Li2Cd2O3 (space group C2/m) was studied in r2SCAN, where its D_calc equals 5.77 g/cm³, its signed distance to the hull of all other phases (positive above) equals 55 meV per atom and its E_coh equals 3.49 eV per atom.
NaYTc2O6 (space group Pmc2_1) was studied in r2SCAN, where its ΔEf equals -2.3 eV per atom.
Within r2SCAN, Ca8H (space group Fm-3m) is found to have a volume per atom of 37 Å³ per atom.
LiMnCoGe (space group F-43m) was studied in r2SCAN, where its magnetic moment per atom equals 0.8 Bohr magnetons per atom.